Computed values

* hydrogenated a-SiC containing 42 atom % H (Si₄₀C₄₄H₆₀ supercell), reaction Si-H + H2O → Si-OH + H2 of one molecule with one Si-H bond, for one representative 1.48 Å bond, attacked Si with Si–H 1.48 Å and Si–C 1.85, 1.87 and 1.89 Å, leaving H bonded to 1 Si: rev-vdW-DF2 on r2SCAN+rVV10 geometries (remark: barely checked against measurements; the glass is a bond-switching model; probably about 0.2 eV too low, to judge by coupled cluster on molecules) E_TS (vs. free gas + empty glass) 1.94 eV, energy barrier relative to the most stable pre-reaction complex at the bond 2.20 eV
* amorphous WO₃ surface bearing 4.1 OH groups per square nanometer, a model of the native oxide on W metal, reaction Ru(tmm)(CO)3 → C7H5O3Ru* + H* (by C-H scission; Ru(tmm)(CO)3 = tricarbonyl(trimethylenemethane)ruthenium), 1.46 nm² supercell, gas pressure 10 Pa: transition-state theory on rev-vdW-DF2//r2SCAN+rVV10 (remark: this method missed its lab check on sticking probabilities; one patch of a glass that a learned potential made; with estimated vibrations) log10 of the forward rate constant from the adsorbed state (s⁻¹) at 250 °C -5.0
* gas-phase reaction TiCp(OMe)3 + H2O → Ti(OH)(OMe)3 + CpH: PBE0-D3(BJ) (remark: not checked against measurements) enthalpy of reaction at 298 K 11.9 kJ mol⁻¹, reaction entropy change at 298 K, 1 bar 56 J/(mol K)
* Al₃Ti [I4/mmm, no. 139], free-standing (101) nanofilm (thickness 0.44 nm), D022 structure, 5 atomic layers, both faces Al-terminated and cut 0.87 Å above the next Al layer, 300 K, current along [1-1-1]: r2SCAN (remark: not checked against measurements; magnetic here, unlike the bulk, perhaps spuriously; functionals differ widely on its moments) width-normalized ballistic conductance at ΔE_F = -0.2 eV 2.64 G₀/nm, width-normalized ballistic conductance at ΔE_F = -0.1 eV 2.72 G₀/nm, width-normalized ballistic conductance at ΔE_F = +0.1 eV 2.71 G₀/nm, width-normalized ballistic conductance at ΔE_F = +0.2 eV 3.67 G₀/nm
* 3R-MoS₂ [R3m, no. 160], titanium at an interstitial site: r2SCAN+rVV10 with HSE06 band edges (remark: a lower state may be missing; less sure for a partly filled d or f shell; a charge may not be stable) trap level E_t − E_v (+/2+) 1.08 eV, trap depth E_c − E_t (+/2+) 0.35 eV
* layered hexagonal phase of GaN with a gadolinium cation fraction of 50%, constrained to stay flat, cell and ions relaxed to zero stress, single Ga₂₄Gd₂₄N₄₈ SQS cell: HSE06 on r2SCAN+rVV10 geometries (remark: this method missed its lab check; 4f levels left out) calculated bandgap (counting any defect levels) 2.04 eV
* beta-Ga2O3 [C2/m], Mg on Ga's site next to interstitial H, charge +1, spin 1/2, on the Ga site with 6 O at a mean 2.00 Å, about C1 symmetry: PBEsol on HSE06 geometries total spin population on the Ga atoms -0.01 electrons, total spin population on the H atoms 0.00 electrons, total spin population on the Mg atoms 0.00 electrons, total spin population on the O atoms 1.02 electrons
* gas-phase dissociative ionization e⁻ + CoMe(CO)2 → Co(CO)2 + CH3⁺ + 2 e⁻: CCSD(T)//ωB97X-D3(BJ) (remark: not checked against measurements) thermodynamic energy threshold E_thr at 0 K 11.55 eV